Calculated properties

Compound  Symmetry  System  Theory  ¹⁴N nuclear quadrupole coupling constant [MHz]  net unpaired spin inside the atomic Voronoi polyhedron [electrons]
β-silicon nitride  P63/m  Pt_Si defect, charge +1, spin 1/2, about Cs symmetry, nucleus: N with 2 Si at 1.74 Å and 1 Pt at 1.84 Å, 1.84 Å from the atom with the most spin  r²SCAN on HSE06 geometries  -1.44  0.088